- Cu3AgI4 [P-43m, #215]: r2SCAN (remark: doubtful: it includes the strain energy of another functional's geometry) CuI–AgI mixing energy (F-43m endmembers as reference) 10.54 meV/atom